Simulation summary

Formula; Symmetry; System; Method; Remark; Result
orthorhombic hafnium dioxide; Pca2₁; As_O center, Wyckoff 4a site with 3 Hf + 1 O neighbours, mean distance 2.21 Å, chemical potentials set to the elemental phases; hybrid DFT (HSE06); "an unsure finite-size correction; not checked against measurements"; formation energy with Fermi level at valence band top (charge +5) -3.46 eV
gaseous BCl2(NMe2); -; name: dichloro(dimethylamino)borane; ωB97M-V//ωB97X-D3(BJ); -; change in the cation's energy on relaxing from the neutral's geometry -0.41 eV
cubic metallic rhodium(331) surface; Fm3̄m; miscut from (111), without reconstruction; r2SCAN+rVV10 on rescaled PBEsol geometries; not checked against measurements; surface energy 2.96 J/m²
quartz (silicon dioxide); P3₂21; N_O–Cuᵢ center, charge -1, spin 1/2, about C1 symmetry, nucleus: O with 2 Si at 1.60 to 1.65 Å, 3.37 Å from the atom with the most spin; hybrid DFT (HSE06); this charge is never the stable one; "principal ¹⁷O hyperfine value (smallest in size) -12.2 MHz; principal ¹⁷O hyperfine value (middle in size) -12.3 MHz; principal ¹⁷O hyperfine value (largest in size) -20.8 MHz; core-polarization part of the isotropic ¹⁷O hyperfine coupling 1.82 MHz"
TiN(100) + 1.4 O/nm² (adsorbed on the bare surface); -; removal of one surface atom as NO(g), 0.71 nm² slab cell; rev-vdW-DF2//r2SCAN+rVV10; "not checked against measurements; a rebuilt layer, which a real surface needn't reach; an upper bound"; removal energy (at the easiest site found, with any ligands taken from the surface) 6.92 eV
amorphous In-Ga-Zn oxide (In:Ga:Zn = 1:3:6); -; "O atom (bonded to 1 In, 1 Ga and 1 Zn; 3.23 Å from the defect) at an O vacancy (charge 0; the missing O was bonded to 1 In, 2 Ga and 1 Zn; nearest metals Ga at 1.6 Å, Ga at 1.7 Å, Zn at 1.8 Å, In at 2.8 Å and Ga at 3.2 Å)"; HSE06 on r2SCAN geometries; "such values missed their lab check; a learned potential made the glass"; quadrupole coupling C_Q of ¹⁷O 6.02 MHz
amorphous Ga-Zn oxide (Ga:Zn = 1:2); -; "Zn atom (bonded to 4 O; 3.27 Å from the defect) at interstitial H (charge +1; as a hydroxyl; nearest metals Zn at 2.5 Å, Zn at 2.7 Å, Zn at 2.8 Å, Ga at 2.8 Å and Ga at 3.1 Å)"; HSE06 on r2SCAN geometries; "such values missed their lab check; a learned potential made the glass; includes a lasting rearrangement of the glass"; quadrupole coupling C_Q of ⁶⁷Zn 23.6 MHz
gas-phase dissociative electron attachment e⁻ + SiF(NMe2) → SiF⁻ + NMe2; -; -; ωB97M-V//ωB97X-D3(BJ); not checked against measurements; thermochemical threshold energy at 0 K 3.47 eV
amorphous In-Ga-Zn oxide (In:Ga:Zn = 2:1:2); -; "O atom (bonded to 1 In and 3 Zn; 3.21 Å from the defect) at an O vacancy holding two H (charge 0; as two H on metals; the missing O was bonded to 1 In, 1 Ga and 2 Zn; nearest metals Zn at 2.0 Å, Zn at 2.0 Å, Ga at 2.5 Å, In at 2.8 Å and Zn at 3.1 Å)"; DFT (r2SCAN); "such values missed their lab check; a learned potential made the glass; includes a lasting rearrangement of the glass"; "quadrupole coupling C_Q of ¹⁷O -2.37 MHz; field-gradient asymmetry η 0.44"
NO on Te's site in free-standing monolayer 2H-MoTe2; -; -; rev-vdW-DF2; such values missed their lab check; "transition level above valence band (+1/0) 0.12 eV; transition level below conduction band (+1/0) 0.98 eV; transition level relative to the vacuum level (+1/0) -4.96 eV; transition level above valence band (0/-1) 0.71 eV; transition level below conduction band (0/-1) 0.40 eV; transition level relative to the vacuum level (0/-1) -4.37 eV"
perovskite LaAlO3; -; (001) film at -1% biaxial strain, space group I4/mcm; r2SCAN+rVV10; not checked against measurements; "effective coordination number of Al 6; largest displacement of Al from its ideal site 0.00 Å; largest displacement of O from its ideal site 0.19 Å"
amorphous Si₄₀C₄₄H₆₀ (SiC:H, [H] = 42 at.%); -; reaction Si-C + H2O → Si-OH + H-C of one molecule with one Si-C bond, lowest identified by screening such bonds; rev-vdW-DF2 on r2SCAN+rVV10 geometries; "barely checked against measurements; the glass is a bond-switching model; probably about 0.2 eV too low, to judge by coupled cluster on molecules"; transition-state energy (relative to the free gas and the empty glass) 1.10 eV
wurtzite aluminum nitride; -; V_Al–V_N center, charge +1, spin 1/2, about C1 symmetry, nucleus: Al with 4 N at 1.87 to 1.90 Å, 1.87 Å from the atom with the most spin; r2SCAN on HSE06 geometries; the isotropic part lacks core polarization; "isotropic ²⁷Al hyperfine coupling a -28.0 MHz; axial ²⁷Al hyperfine coupling b (A∥ = a + 2b) 0.71 MHz"
polar orthorhombic (Pca21) ZrO2 with Ge on 3.12% of the cation sites and uncompensated vacancies on 1.56% of the O sites; -; stress-free, one quasi-random Zr31GeO63 cell, uniform polarization reversal with oxygen crossing the cation planes, through Pbcm; DFT (r2SCAN); not checked against measurements; "switching barrier 137.8 meV per formula unit; energy of the reversed state relative to the start, with the dopants left in place 0.0 meV per formula unit; spontaneous polarization (half the charge switched along c) 70.0 μC/cm²"
t-ZrO₂ (space group P42/nmc) co-doped with 6.25% La and 3.12% Ti on cation sites plus 1.56% compensating V_O per O site; -; fully relaxed, single Zr₂₉La₂TiO₆₃ SQS; HSE06 on r2SCAN+rVV10 geometries; not checked against measurements; computed band gap (counting any defect levels) 5.30 eV
surface decomposition of SiCl₃CH₃* to SiCl₂CH₃* + Cl* on the Si termination of NiSi₂(111); -; -; rev-vdW-DF2; not checked against measurements; reaction energy (each species adsorbed separately) -0.90 eV
wurtzite AlN with Er on 50% of the cation sites; -; stress-free, one quasi-random Al24Er24N48 cell; r2SCAN+rVV10; not checked against measurements; "lattice constant a 3.486 Å; lattice constant c 5.128 Å"
coherent epitaxial Ir film on Mo(100); -; 2 atomic layers; r2SCAN+rVV10; the slab's magnetism may be an artefact; "work function 4.97 eV; shortest distance from the first layer to substrate Mo 2.57 Å; Bader charge per atom of the first layer -0.51 e; magnitude of the top layer's Hirshfeld spin moment per atom 0.04 μB; top layer's d-band centre relative to the Fermi level -1.84 eV"
amorphous 1:2:1 indium-gallium-zinc oxide; -; "Zn atom (neighbours O at 1.92, 1.94, 1.97 and 2.02 Å; nearest metal Zn at 2.93 Å; 4.67 Å from the defect) at an O vacancy (charge +1; the missing O was bonded to 3 Ga; nearest metals Ga at 1.7 Å, Ga at 2.7 Å, Ga at 3.2 Å, Zn at 3.3 Å and Zn at 3.4 Å)"; LAK on r2SCAN geometries; "a learned potential made the glass; this form is never the stable one in HSE06"; "net s spin on the atom (in its PAW sphere) 0.003 electrons; net p spin on the atom (in its PAW sphere) 0.003 electrons; net d spin on the atom (in its PAW sphere) 0.001 electrons"
LiNbO3-type lithium tantalate; -; Cl_O center; DFT (r2SCAN); -; "unpaired electrons (charge +1) 0.0; unpaired electrons (charge 0) 1"
wurtzite Al₀.₆₇Sc₀.₃₃N doped with 8.33% B on the cation sites; -; (0001) film, biaxial strain ε = +3%, one quasi-random cation arrangement in an Al₂₈Sc₁₆B₄N₄₈ cell; r2SCAN+rVV10; -; "effective coordination number of Al 4.0; mean bond length of Al 1.924 Å; effective coordination number of Sc 4.3; mean bond length of Sc 2.122 Å; effective coordination number of B 2.9; mean bond length of B 1.519 Å"
β-Si3N4(0001) with 6.0 NH2 and 6.0 NH per nm²; -; "reaction N-SiHCl2* + NH3 → N-SiHCl(NH2)* + HCl (co-reactant's ligand exchange; following N-H* + SiHCl3 → N-SiHCl2* + HCl; the grafted Si is bonded to one NH of the surface), 1.50 nm² cell"; ωB97M-V//r2SCAN+rVV10 with a CCSD(T) cluster correction; r2SCAN+rVV10 missed its lab check on barriers; "activation barrier (from the adsorbed state) 0.52 eV; transition-state energy (relative to the separated reactants) 0.18 eV; overall barrier (largest rise from any state to a later one, desorption included) 0.77 eV"
amorphous 5:1:3 indium-gallium-zinc oxide; -; "Zn atom (bonded to 4 O; 3.78 Å from the defect) at an O vacancy (charge +2; the missing O was bonded to 2 In and 1 Zn; nearest metals Zn at 2.2 Å, In at 2.3 Å, In at 2.7 Å, Zn at 3.2 Å and In at 3.3 Å)"; LAK on r2SCAN geometries; "such values missed their lab check; a learned potential made the glass"; quadrupole coupling C_Q of ⁶⁷Zn 21.2 MHz
the reaction SiBr3N(CH3)2* → SiBr2N(CH3)2* + Br* on Si-terminated tetragonal WSi2(112); -; -; optB88-vdW//rev-vdW-DF2; the same calculation in rev-vdW-DF2 missed its lab check; "activation barrier from the adsorbed reactant 0.58 eV; energy of the transition state relative to the gas-phase reactant -0.54 eV"